DFT results

bare Cu(111) versus amorphous SiO2 with 4.1 OH per nm², initial uptake of bis(cyclopentadienyl)cobalt after the inhibitor bis(dimethylamino)dimethylsilane (100 Pa; a layer with a one-molecule gap in each cell wherever it stays), precursor at 10 Pa by transition-state theory on rev-vdW-DF2//r2SCAN+rVV10 (no better than guessing on published processes) (remark: this method missed its lab check on sticking probabilities; first steps on ideal surfaces, not a film's selectivity; one patch of a glass that a learned potential made; the slab has a lower form; this approach missed its lab check on selectivity; uptake on Cu(111) may be too high; uptake on SiO2 is rough) => log10 of the ratio of the uptake rate on Cu(111) to that on SiO2 at 150 °C 9.2, log10 of the ratio of the uptake rate on Cu(111) to that on SiO2 at 250 °C 7.4